- underdense amorphous InGaZnO4 of density 5.24 g/cm³, O atom (bonded to 2 Ga and 1 Zn; 3.83 Å from the defect) at interstitial H (charge +1; as a hydroxyl; nearest metals Ga at 2.4 Å, Ga at 2.5 Å, Zn at 2.9 Å, Zn at 3.1 Å and Ga at 3.2 Å): r2SCAN meta-GGA (remark: not checked against measurements; a learned potential made the glass; without the cell's charged background, about 0.2 eV higher per unit of positive charge; with the core hole its sign may differ) initial-state O 1s binding energy relative to the average for oxygen in the defect-free film 0.30 eV, change in the atom's initial-state O 1s binding energy on introducing the defect 0.20 eV
- In-Ga-Zn oxide (amorphous, 5:1:6 metal atomic ratio), O atom (bonded to 1 In and 2 Zn; 3.73 Å from the defect) at interstitial H (charge -1; as a hydroxyl; nearest metals Zn at 2.4 Å, Zn at 2.5 Å, In at 2.5 Å, Zn at 2.5 Å and In at 2.9 Å): r2SCAN meta-GGA (remark: not checked against measurements; a learned potential made the glass; metals trap two of the electrons, and in HSE06 such forms are almost never as stable as charge +1; includes a lasting rearrangement of the glass; without the cell's charged background, about 0.2 eV higher per unit of positive charge; with the core hole its sign may differ) initial-state O 1s binding energy relative to the average for oxygen in the defect-free film -0.16 eV, change in the atom's initial-state O 1s binding energy on introducing the defect -0.11 eV
- amorphous In-Ga-Zn oxide (In:Ga:Zn = 3:1:2), O atom (bonded to 2 In and 2 Zn; 3.28 Å from the defect) at an O vacancy (charge +2; the missing O was bonded to 1 In, 1 Ga and 2 Zn; nearest metals Zn at 2.3 Å, In at 2.7 Å, Zn at 2.7 Å, Ga at 2.9 Å and Ga at 3.3 Å): r2SCAN meta-GGA (remark: not checked against measurements; a learned potential made the glass; without the cell's charged background, about 0.2 eV higher per unit of positive charge; with the core hole its sign may differ) initial-state O 1s binding energy relative to the average for oxygen in the defect-free film 0.06 eV, change in the atom's initial-state O 1s binding energy on introducing the defect -0.03 eV
- In-Ga-Zn oxide (amorphous, 2:1:2 metal atomic ratio), O atom (bonded to 2 In and 1 Ga; 3.42 Å from the defect) at an O vacancy holding one H (charge +1; as H on metal; the missing O was bonded to 1 In, 1 Ga and 1 Zn; nearest metals Ga at 1.8 Å, Zn at 1.9 Å, In at 2.2 Å, In at 3.5 Å and Ga at 3.5 Å): r2SCAN meta-GGA (remark: not checked against measurements; a learned potential made the glass; without the cell's charged background, about 0.2 eV higher per unit of positive charge; with the core hole its sign may differ) initial-state O 1s binding energy relative to the average for oxygen in the defect-free film -0.25 eV, change in the atom's initial-state O 1s binding energy on introducing the defect 0.21 eV
- amorphous In-Zn oxide (In:Zn = 1:1), O atom (bonded to 1 In and 2 Zn; 2.26 Å from the defect) at interstitial H (charge -1; as a hydroxyl; nearest metals In at 2.6 Å, In at 2.7 Å, In at 2.7 Å, Zn at 2.9 Å and Zn at 3.1 Å): r2SCAN meta-GGA (remark: not checked against measurements; a learned potential made the glass; metals trap two of the electrons, and in HSE06 such forms are almost never as stable as charge +1; includes a lasting rearrangement of the glass; without the cell's charged background, about 0.2 eV higher per unit of positive charge; with the core hole its sign may differ) initial-state O 1s binding energy relative to the average for oxygen in the defect-free film -0.21 eV, change in the atom's initial-state O 1s binding energy on introducing the defect 0.69 eV
- amorphous In-Ga-Zn oxide (In:Ga:Zn = 1:3:2), O atom (bonded to 1 In, 2 Ga and 1 Zn; 3.58 Å from the defect) at an O vacancy holding one H (charge +1; as H on metal; the missing O was bonded to 3 Ga and 1 Zn; nearest metals Ga at 1.8 Å, Ga at 2.2 Å, Ga at 2.3 Å, Zn at 2.3 Å and Ga at 2.9 Å): r2SCAN meta-GGA (remark: not checked against measurements; a learned potential made the glass; without the cell's charged background, about 0.2 eV higher per unit of positive charge; with the core hole its sign may differ) initial-state O 1s binding energy relative to the average for oxygen in the defect-free film -0.11 eV, change in the atom's initial-state O 1s binding energy on introducing the defect 0.03 eV
- amorphous In-Ga oxide (In:Ga = 1:1), O atom (bonded to 4 In; 2.51 Å from the defect) at an O vacancy holding one H (charge -1; as H on metal; the missing O was bonded to 4 In; nearest metals In at 2.1 Å, In at 2.3 Å, In at 2.3 Å, In at 2.6 Å and Ga at 3.1 Å): r2SCAN meta-GGA (remark: not checked against measurements; a learned potential made the glass; it may ionize in a larger cell; metals trap two of the electrons, and in HSE06 such forms are almost never as stable as charge +1; without the cell's charged background, about 0.2 eV higher per unit of positive charge; with the core hole its sign may differ) initial-state O 1s binding energy relative to the average for oxygen in the defect-free film 0.17 eV, change in the atom's initial-state O 1s binding energy on introducing the defect 0.14 eV
- In-Ga-Zn oxide (amorphous, 2:2:1 metal atomic ratio), O atom (bonded to 1 In, 2 Ga and 1 Zn; 3.46 Å from the defect) at interstitial H (charge -1; as a hydroxyl; nearest metals Ga at 2.7 Å, Zn at 2.7 Å, In at 2.9 Å, In at 2.9 Å and In at 3.1 Å): r2SCAN meta-GGA (remark: not checked against measurements; a learned potential made the glass; metals trap two of the electrons, and in HSE06 such forms are almost never as stable as charge +1; without the cell's charged background, about 0.2 eV higher per unit of positive charge; with the core hole its sign may differ) initial-state O 1s binding energy relative to the average for oxygen in the defect-free film -0.07 eV, change in the atom's initial-state O 1s binding energy on introducing the defect -0.15 eV
- amorphous oxide of Ga and Zn in the atomic ratio 1:1, O atom (bonded to 1 Ga and 2 Zn; 2.88 Å from the defect) at an O vacancy holding one H (charge +1; as H on metal; the missing O was bonded to 2 Ga and 2 Zn; nearest metals Zn at 1.8 Å, Zn at 2.0 Å, Ga at 2.5 Å, Zn at 3.0 Å and Ga at 3.0 Å): r2SCAN meta-GGA (remark: not checked against measurements; a learned potential made the glass; without the cell's charged background, about 0.2 eV higher per unit of positive charge; with the core hole its sign may differ) initial-state O 1s binding energy relative to the average for oxygen in the defect-free film -0.48 eV, change in the atom's initial-state O 1s binding energy on introducing the defect -0.01 eV
- In-Ga-Zn oxide (amorphous, 3:2:1 metal atomic ratio), O atom (bonded to 3 In and 1 Ga; 3.32 Å from the defect) at an O vacancy (charge 0; the missing O was bonded to 2 In and 1 Ga; nearest metals In at 1.8 Å, In at 2.3 Å, Ga at 2.6 Å, Ga at 3.0 Å and Ga at 3.3 Å): r2SCAN meta-GGA (remark: not checked against measurements; a learned potential made the glass; it may ionize in a larger cell; with the core hole its sign may differ) initial-state O 1s binding energy relative to the average for oxygen in the defect-free film 0.08 eV, change in the atom's initial-state O 1s binding energy on introducing the defect -0.07 eV
- amorphous oxide of In and Zn in the atomic ratio 1:2, O atom (bonded to 2 In and 2 Zn; 2.88 Å from the defect) at interstitial H (charge -1; as H on metal; nearest metals Zn at 1.6 Å, In at 2.0 Å, Zn at 2.3 Å, Zn at 2.8 Å and In at 3.3 Å): r2SCAN meta-GGA (remark: not checked against measurements; a learned potential made the glass; usually not the lowest form at this charge; without the cell's charged background, about 0.2 eV higher per unit of positive charge; with the core hole its sign may differ) initial-state O 1s binding energy relative to the average for oxygen in the defect-free film -0.25 eV, change in the atom's initial-state O 1s binding energy on introducing the defect 0.29 eV
- amorphous oxide of Ga and Zn in the atomic ratio 1:2, O atom (bonded to 4 Zn; 3.67 Å from the defect) at interstitial H (charge -1; as a hydroxyl; nearest metals Zn at 2.4 Å, Ga at 2.5 Å, Zn at 2.5 Å, Zn at 2.5 Å and Ga at 3.0 Å): r2SCAN meta-GGA (remark: not checked against measurements; a learned potential made the glass; metals trap two of the electrons, and in HSE06 such forms are almost never as stable as charge +1; without the cell's charged background, about 0.2 eV higher per unit of positive charge; with the core hole its sign may differ) initial-state O 1s binding energy relative to the average for oxygen in the defect-free film -0.09 eV, change in the atom's initial-state O 1s binding energy on introducing the defect -0.01 eV
- In-Ga-Zn oxide (amorphous, 1:3:6 metal atomic ratio), interstitial H (charge -1; with two electrons trapped on metals): r2SCAN meta-GGA (remark: not checked against measurements; a learned potential made the glass; without the cell's charged background, about 0.2 eV higher per unit of positive charge; with the core hole its sign may differ; some sites may ionize in a larger cell; some sites include a lasting rearrangement of the glass; most sites are probably less stable than at charge +1) initial-state O 1s binding energy shift (averaged over non-hydroxyl O within 4 Å of the defect, relative to the same atoms in the defect-free structure, mean of 16 sites) -0.09 eV, initial-state O 1s core-electron binding energy shift (ΔCEBE) from the same atoms in the defect-free host, averaged over non-hydroxyl O within 4 Å of the defect, minimum of 16 sites sampled -0.33 eV, initial-state O 1s ⟨E_B(with defect) − E_B(without defect)⟩ over the same non-OH O atoms within 4 Å of the defect (maximum of 16 sites) 0.17 eV
- amorphous oxide of In and Zn in the atomic ratio 1:3, O atom (bonded to 1 In and 3 Zn; 3.90 Å from the defect) at interstitial H (charge -1; as a hydroxyl; nearest metals In at 2.3 Å, Zn at 2.4 Å, Zn at 2.6 Å, In at 2.7 Å and Zn at 2.7 Å): r2SCAN meta-GGA (remark: not checked against measurements; a learned potential made the glass; it may ionize in a larger cell; metals trap two of the electrons, and in HSE06 such forms are almost never as stable as charge +1; without the cell's charged background, about 0.2 eV higher per unit of positive charge; with the core hole its sign may differ) initial-state O 1s binding energy relative to the average for oxygen in the defect-free film 0.35 eV, change in the atom's initial-state O 1s binding energy on introducing the defect 0.27 eV
- amorphous oxide of In and Ga in the atomic ratio 2:1, O atom (bonded to 2 In and 2 Ga; 3.90 Å from the defect) at interstitial H (charge +1; as a hydroxyl; nearest metals In at 2.5 Å, In at 2.6 Å, Ga at 2.6 Å, In at 2.6 Å and In at 2.7 Å): r2SCAN meta-GGA (remark: not checked against measurements; a learned potential made the glass; without the cell's charged background, about 0.2 eV higher per unit of positive charge; with the core hole its sign may differ) initial-state O 1s binding energy relative to the average for oxygen in the defect-free film 0.33 eV, change in the atom's initial-state O 1s binding energy on introducing the defect 0.21 eV
- amorphous oxide of In and Zn in the atomic ratio 2:1, O atom (bonded to 1 In and 3 Zn; 2.58 Å from the defect) at an O vacancy holding one H (charge +1; as H on metal; the missing O was bonded to 3 In and 1 Zn; nearest metals Zn at 2.2 Å, In at 2.2 Å, In at 2.3 Å, In at 2.3 Å and Zn at 3.4 Å): r2SCAN meta-GGA (remark: not checked against measurements; a learned potential made the glass; without the cell's charged background, about 0.2 eV higher per unit of positive charge; with the core hole its sign may differ) initial-state O 1s binding energy relative to the average for oxygen in the defect-free film -0.14 eV, change in the atom's initial-state O 1s binding energy on introducing the defect 0.32 eV
- amorphous oxide of In and Ga in the atomic ratio 1:2, O atom (bonded to 2 In and 1 Ga; 1.64 Å from the defect) at an O vacancy (charge +2; the missing O was bonded to 1 In and 2 Ga; nearest metals Ga at 1.7 Å, Ga at 1.9 Å, In at 2.2 Å, In at 3.2 Å and Ga at 3.5 Å): r2SCAN meta-GGA (remark: not checked against measurements; a learned potential made the glass; without the cell's charged background, about 0.2 eV higher per unit of positive charge; with the core hole its sign may differ) initial-state O 1s binding energy relative to the average for oxygen in the defect-free film -0.36 eV, change in the atom's initial-state O 1s binding energy on introducing the defect 0.24 eV
- In-Ga-Zn oxide (amorphous, 1:1:2 metal atomic ratio), O atom (bonded to 2 Ga and 1 Zn; 3.58 Å from the defect) at an O vacancy holding one H (charge +1; as H on metal; the missing O was bonded to 2 Ga and 1 Zn; nearest metals Ga at 1.8 Å, Ga at 2.1 Å, Ga at 3.2 Å, Zn at 3.4 Å and Zn at 3.4 Å): r2SCAN meta-GGA (remark: not checked against measurements; a learned potential made the glass; includes a lasting rearrangement of the glass; without the cell's charged background, about 0.2 eV higher per unit of positive charge; with the core hole its sign may differ) initial-state O 1s binding energy relative to the average for oxygen in the defect-free film 0.24 eV, change in the atom's initial-state O 1s binding energy on introducing the defect -0.02 eV
- amorphous oxide of In and Ga in the atomic ratio 1:5, O atom (bonded to 1 In and 2 Ga; 3.35 Å from the defect) at an O vacancy holding one H (charge +1; as H on metal; the missing O was bonded to 1 In and 2 Ga; nearest metals Ga at 1.8 Å, In at 2.2 Å, Ga at 2.3 Å, Ga at 3.4 Å and Ga at 3.7 Å): r2SCAN meta-GGA (remark: not checked against measurements; a learned potential made the glass; without the cell's charged background, about 0.2 eV higher per unit of positive charge; with the core hole its sign may differ) initial-state O 1s binding energy relative to the average for oxygen in the defect-free film 0.86 eV, change in the atom's initial-state O 1s binding energy on introducing the defect 0.26 eV
- amorphous In2O3, O atom (bonded to 4 In; 2.90 Å from the defect) at an O vacancy (charge +2; the missing O was bonded to 3 In; nearest metals In at 2.4 Å, In at 2.6 Å, In at 2.8 Å, In at 3.8 Å and In at 3.9 Å): r2SCAN meta-GGA (remark: not checked against measurements; a learned potential made the glass; without the cell's charged background, about 0.2 eV higher per unit of positive charge; with the core hole its sign may differ) initial-state O 1s binding energy relative to the average for oxygen in the defect-free film 0.84 eV, change in the atom's initial-state O 1s binding energy on introducing the defect 0.18 eV
- In-Ga-Zn oxide (amorphous, 2:1:1 metal atomic ratio), O atom (bonded to 3 In and 1 Ga; 2.90 Å from the defect) at interstitial H (charge +1; as a hydroxyl; nearest metals Zn at 2.3 Å, In at 2.6 Å, In at 2.7 Å, In at 2.9 Å and In at 2.9 Å): r2SCAN meta-GGA (remark: not checked against measurements; a learned potential made the glass; without the cell's charged background, about 0.2 eV higher per unit of positive charge; with the core hole its sign may differ) initial-state O 1s binding energy relative to the average for oxygen in the defect-free film 0.40 eV, change in the atom's initial-state O 1s binding energy on introducing the defect 0.19 eV
- amorphous In-Ga-Zn oxide (In:Ga:Zn = 5:1:3), O atom (bonded to 1 Ga and 3 Zn; 3.39 Å from the defect) at an O vacancy (charge +2; the missing O was bonded to 1 Ga and 2 Zn; nearest metals Zn at 2.4 Å, Zn at 2.5 Å, Ga at 2.7 Å, In at 2.9 Å and Ga at 3.4 Å): r2SCAN meta-GGA (remark: not checked against measurements; a learned potential made the glass; without the cell's charged background, about 0.2 eV higher per unit of positive charge; with the core hole its sign may differ) initial-state O 1s binding energy relative to the average for oxygen in the defect-free film 0.80 eV, change in the atom's initial-state O 1s binding energy on introducing the defect 0.23 eV
- amorphous oxide of Ga and Zn in the atomic ratio 5:1, O atom (bonded to 3 Ga; 3.03 Å from the defect) at an O vacancy (charge +2; the missing O was bonded to 4 Ga; nearest metals Ga at 1.9 Å, Ga at 2.1 Å, Ga at 2.2 Å, Ga at 2.4 Å and Ga at 3.6 Å): r2SCAN meta-GGA (remark: not checked against measurements; a learned potential made the glass; without the cell's charged background, about 0.2 eV higher per unit of positive charge; with the core hole its sign may differ) initial-state O 1s binding energy relative to the average for oxygen in the defect-free film 0.85 eV, change in the atom's initial-state O 1s binding energy on introducing the defect 0.38 eV
- In-Ga-Zn oxide (amorphous, 4:1:1 metal atomic ratio), O atom (bonded to 3 In and 1 Ga; to 2 In and 1 Ga without the defect; 3.67 Å from the defect) at interstitial H (charge -1; as H on metal; nearest metals Zn at 1.7 Å, Ga at 1.7 Å, Zn at 2.3 Å, Zn at 2.7 Å and Ga at 3.1 Å): r2SCAN meta-GGA (remark: not checked against measurements; a learned potential made the glass; usually not the lowest form at this charge; without the cell's charged background, about 0.2 eV higher per unit of positive charge; with the core hole its sign may differ) initial-state O 1s binding energy relative to the average for oxygen in the defect-free film -0.11 eV, change in the atom's initial-state O 1s binding energy on introducing the defect -0.26 eV
- In-Ga-Zn oxide (amorphous, 1:2:1 metal atomic ratio), O atom (bonded to 1 In and 3 Ga; 3.61 Å from the defect) at interstitial H (charge +1; as a hydroxyl; nearest metals Ga at 2.5 Å, In at 2.7 Å, Zn at 2.7 Å, In at 2.9 Å and Ga at 2.9 Å): r2SCAN meta-GGA (remark: not checked against measurements; a learned potential made the glass; without the cell's charged background, about 0.2 eV higher per unit of positive charge; with the core hole its sign may differ) initial-state O 1s binding energy relative to the average for oxygen in the defect-free film -0.17 eV, change in the atom's initial-state O 1s binding energy on introducing the defect -0.10 eV
- amorphous Ga2O3, interstitial H (charge +1): r2SCAN meta-GGA (remark: not checked against measurements; a learned potential made the glass; without the cell's charged background, about 0.2 eV higher per unit of positive charge; with the core hole its sign may differ; some sites include a lasting rearrangement of the glass) initial-state O 1s binding energy shift (averaged over non-hydroxyl O within 4 Å of the defect, relative to the same atoms in the defect-free structure, mean of 16 sites) 0.12 eV, initial-state O 1s core-electron binding energy shift (ΔCEBE) from the same atoms in the defect-free host, averaged over non-hydroxyl O within 4 Å of the defect, minimum of 16 sites sampled -0.04 eV, initial-state O 1s ⟨E_B(with defect) − E_B(without defect)⟩ over the same non-OH O atoms within 4 Å of the defect (maximum of 16 sites) 0.20 eV
- amorphous oxide of In and Zn in the atomic ratio 1:5, O atom (bonded to 4 Zn; 2.74 Å from the defect) at an O vacancy (charge 0; the missing O was bonded to 1 In and 4 Zn; nearest metals Zn at 1.7 Å, Zn at 1.7 Å, In at 2.3 Å, Zn at 2.3 Å and Zn at 2.4 Å): r2SCAN meta-GGA (remark: not checked against measurements; a learned potential made the glass; it may ionize in a larger cell; with the core hole its sign may differ) initial-state O 1s binding energy relative to the average for oxygen in the defect-free film 0.45 eV, change in the atom's initial-state O 1s binding energy on introducing the defect 0.20 eV